| crystal | symmetry | system | method | remark | result |
|---|---|---|---|---|---|
| Ca3MgAs2N6 | P1 | - | DFT (r2SCAN) | - | frequency of the highest optical mode at Γ in the computed cell 847.9 cm^-1; mixing energy relative to Mg2AsN3 and Ca2AsN3 in the Cmc21 structure 19.35 meV per atom |
| CuAgAl2O4 | P-6m2 | 1/1 superlattice | DFT (r2SCAN) | - | frequency of the highest optical mode at Γ in the computed cell 835.4 cm^-1 |
| MgSiSb2 | I-42d | - | AM05 | - | frequency of the highest optical mode at Γ in the computed cell 335.5 cm^-1 |
| ordered Cs0.25Rb0.5K0.25H | P4/mmm | - | rev-vdW-DF2 | - | frequency of the highest optical mode at Γ in the computed cell 666.7 cm^-1 |
| RbCdF2Br | P4mm | - | r2SCAN+D4 | - | frequency of the highest optical mode at Γ in the computed cell 422.1 cm^-1 |
| BeSiBiSb | Cc | - | AM05 | - | frequency of the highest optical mode at Γ in the computed cell 502.5 cm^-1 |
| Ba2CrTaO6 | Fm-3m | - | SevenNet-l3i5 (machine-learned potential) | not the ground state | frequency of the highest optical mode at Γ in the computed cell 763.1 cm^-1 |
| vacancy-ordered double perovskite Cs2HfBr6 | Fm-3m | - | DFT (PBEsol) | - | frequency of the highest optical mode at Γ in the computed cell 197.9 cm^-1 |
| ordered In2As0.5P0.5Bi | I-4 | - | WC | - | frequency of the highest optical mode at Γ in the computed cell 293.9 cm^-1; mixing energy relative to In2AsBi and In2PBi in the I-42d structure 0.461 meV per atom |
| Fr6H2Br3Cl | Cm | - | DFT (r2SCAN) | - | frequency of the highest optical mode at Γ in the computed cell 531.0 cm^-1; mixing energy relative to Fr3HCl2 and Fr3HBr2 in the P-3m1 structure 1.170 meV per atom |
| ordered CsSnBr2.5Cl0.5 | Pmc2_1 | - | hybrid DFT (HSE06) | - | frequency of the highest optical mode at Γ in the computed cell 183.6 cm^-1 |
| TaNbCo2SiGe | I-4 | - | DFT (r2SCAN) | - | frequency of the highest optical mode at Γ in the computed cell 366.7 cm^-1; mixing energy relative to TaNbCo2Si2 and TaNbCo2Ge2 in the P-4m2 structure -1.284 meV per atom |
| AlGaS2Se | Cm | - | DFT (PBEsol) | doubtful: it relaxed to a cell whose proportions differ from the given one's by over 8% | frequency of the highest optical mode at Γ in the computed cell 426.6 cm^-1 |
| Ni3Ga2In | P4/mmm | - | PET-OMat-S (machine-learned potential) | - | frequency of the highest optical mode at Γ in the computed cell 237.0 cm^-1 |
| LaAgAuSi2 | F222 | - | PET-OMat-S (machine-learned potential) | - | frequency of the highest optical mode at Γ in the computed cell 407.1 cm^-1; mixing energy relative to LaAg2Si2 and LaAu2Si2 in the I4/mmm structure -12.39 meV per atom |
| CeZrPd2Sb2 | C2/m | -3% uniaxial strain along [11-20] | DFT (PBEsol) | - | frequency of the highest optical mode at Γ in the computed cell 216.3 cm^-1; maximum atom-resolved spin moment 0.687 μ_B; strain-induced change in total energy 7.501 meV per atom; longitudinal stress in uniaxial tension (+) or compression (−) -3.684 GPa |
| Al3GaP2As2 | Amm2 | - | PET-OMAD-S (machine-learned potential) | - | frequency of the highest optical mode at Γ in the computed cell 412.0 cm^-1 |
| bismuth selenide bromide | P2_1/m | - | PET-OMat-S+D3(BJ) (machine-learned potential) | - | frequency of the highest optical mode at Γ in the computed cell 180.3 cm^-1 |
| AsPTe3 | Cm | - | r2SCAN+D3(BJ) | - | frequency of the highest optical mode at Γ in the computed cell 291.8 cm^-1; mixing energy relative to As2Te3 and P2Te3 in the C2/m structure 5.817 meV per atom |
| HfZr2Se6 | P-31m | - | BEEF-vdW | - | frequency of the highest optical mode at Γ in the computed cell 231.3 cm^-1 |
| CsKAuP | P2_1/m | - | r2SCAN+D3(BJ)-ATM | - | frequency of the highest optical mode at Γ in the computed cell 312.4 cm^-1 |
| Al2SnSe | I-42d | - | r2SCAN+D3(BJ) | - | frequency of the highest optical mode at Γ in the computed cell 351.7 cm^-1 |
| Ba2SrSiO5 | I4/mcm | - | DFT (r2SCAN) | - | frequency of the highest optical mode at Γ in the computed cell 904.7 cm^-1 |
| Sc2NiZn | P4/mmm | - | MACE-MPA-0 (machine-learned potential) | - | frequency of the highest optical mode at Γ in the computed cell 200.8 cm^-1 |